ωB97M-V//ωB97X-D3(BJ) gives gaseous PtBr2(CO)2 (name: dibromodicarbonylplatinum) a GS spin multiplicity of 1.
ωB97M-V//ωB97X-D3(BJ) predicts that gaseous RuO2I2 (name: diiododioxoruthenium) has a GS spin multiplicity of 1.
ωB97M-V//ωB97X-D3(BJ) predicts that gaseous RuOCl3⁺ (cation of: trichlorooxoruthenium) has a GS spin multiplicity of 3.
ωB97M-V//ωB97X-D3(BJ) predicts that gaseous Co(SiH3)Cl has a GS spin multiplicity of 4.
ωB97M-V//ωB97X-D3(BJ) predicts that gaseous P(SiH3)⁺ (rearranged, cation of: (silyl)phosphorus) has a GS spin multiplicity of 2.
ωB97M-V//PBE0-D3(BJ) gives gaseous RuO (remark: spin-orbit coupling is treated only roughly) a multiplicity of the most stable spin state of 5.
ωB97M-V//PBE0-D3(BJ) predicts that gaseous Ni(allyl)2 has a multiplicity of the most stable spin state of 1.
ωB97M-V//ωB97X-D3(BJ) gives gaseous W(CO)3(NH3)⁺ (cation of: amminetricarbonyltungsten) a GS spin multiplicity of 2.
ωB97M-V//ωB97X-D3(BJ) gives gaseous TiCp2Me⁺ (cation of: bis(cyclopentadienyl)(methyl)titanium) a GS spin multiplicity of 1.
ωB97M-V//PBE0-D3(BJ) gives gaseous NiCl2(tmeda) (tmeda: tetramethylethylenediamine) a multiplicity of the most stable spin state of 3.
ωB97M-V//PBE0-D3(BJ) gives gaseous MoO a multiplicity of the most stable spin state of 5.
ωB97M-V//ωB97X-D3(BJ) predicts that gaseous NiCl2(NHMe2)⁺ (in loosely held pieces, cation of: dichloro(dimethylamine)nickel) (remark: a ground state's spin is unsure) has a GS spin multiplicity of 4.
ωB97M-V//ωB97X-D3(BJ) predicts that gaseous CoH(chd)⁺ (rearranged, cation of: (1,3-cyclohexadiene)hydridocobalt) (remark: spin-contaminated) has a GS spin multiplicity of 2.
ωB97M-V//ωB97X-D3(BJ) gives gaseous Ru(allyl)(cod)⁺ (cation of: (allyl)(1,5-cyclooctadiene)ruthenium) a GS spin multiplicity of 1.
ωB97M-V//ωB97X-D3(BJ) gives gaseous Ga(AsH3)⁻ (anion of: (arsine)gallium) a GS spin multiplicity of 3.
ωB97M-V//ωB97X-D3(BJ) gives gaseous ZrH2 (name: zirconium dihydride) a GS spin multiplicity of 3.